## GaBSb2 in R3m, Sb_B⁰, supercell of 28 atoms
DFT-PBEsol results
DOS within ~0.4 eV of E_F: 0.146 states/eV per atom